Calculated properties

We ran GGA-PBEsol on Ba4ZnHgO6 (Cc) and found that its energy of mixing from Ba2ZnO3 and Ba2HgO3 in the C2/c structure is 9.049 meV/atom.